Computed values

Task: estimate the HSE06+D3 result for Bi4Hf3S12 (space group C2/m, monoclinic).
Answer: E_form -0.98 eV/atom

Task: estimate the DFT (r2SCAN) result for Sc4Zr15N20 (space group R-3m).
Answer: density 6.47 g/cm^3, energy above the convex hull of competing phases 72 meV/atom, cohesive energy of the solid 6.98 eV/atom and density of states at the Fermi level 0.24 per eV per atom